α-cristobalite SiO2(101) with 4.9 single silanols per nm², band of the Si-O stretch of OH bonded to Hf and Si (one mode per cell) at the reacting site before the step O-Hf(OMe)3* → O-HfH(OMe)2* + H2C=O (earlier: Hf(OMe)4 monomer binds at O-H and loses OMe as MeOH), 1.6 nm² cell; GGA-PBEsol (remark: such values missed their lab check in r2SCAN+rVV10); harmonic vibrational wavenumber ν̃ 836 1/cm